Ga dangling bond with three N back-bonds and added NH₂ near the SiO₂ interface on the polar faces of GaN, distance from interface 1 0.6 Å, within GaN, (0001) Ga-face in contact with SiO₂; DFT (r2SCAN) (remark: one site in one model; one charge is only metastable; a lower structure may be missing; the passivant also bonds to other atoms; its depth differs with its charge; the same calculation in HSE06 missed its lab check); transition level above valence band of GaN (+1/0) -0.24 eV